Simulation summary

We ran r2SCAN on a small electron polaron in Y2MoO3(SeO3)3 (P-1) and found that its trapping energy E_trap is 0.72 eV, its energy level below the conduction band minimum is 1.59 eV and its lattice deformation energy is 0.87 eV. We ran r2SCAN+rVV10 on a small electron polaron in Ba3TiS5 (I4/mcm) and found that its trapping energy E_trap is 0.06 eV, its energy level below the conduction band minimum is 0.41 eV and its lattice deformation energy is 0.35 eV. When a self-trapped hole polaron in CuPt-type In0.5Ga0.5P is calculated with r2SCAN (remark: no self-trapped carrier was found), the trapping energy E_trap is 0.00 eV. We ran r2SCAN+rVV10 on a self-trapped hole polaron in Cu2BeSiTe4 (I-42m) (remark: no self-trapped carrier was found) and found that its trapping energy E_trap is 0.00 eV. We ran r2SCAN on a small electron polaron in ZnSnAsP (I2_12_12_1) (remark: no self-trapped carrier was found) and found that its trapping energy E_trap is 0.00 eV. When a self-trapped hole in SnGe7Te8 (R3m) is calculated with r2SCAN+rVV10 (remark: no self-trapped carrier was found), the trapping energy E_trap is 0.00 eV. We ran r2SCAN on a self-trapped electron in Ca2ScSbO6 (P21/c) and found that its trapping energy E_trap is 0.60 eV, its energy level below the conduction band minimum is 1.94 eV, its lattice deformation energy is 1.34 eV and its hopping barrier is 0.47 eV. When a self-trapped electron in GaAl3N4 (Pmn21) is calculated with r2SCAN (remark: no self-trapped carrier was found), the trapping energy E_trap is 0.00 eV.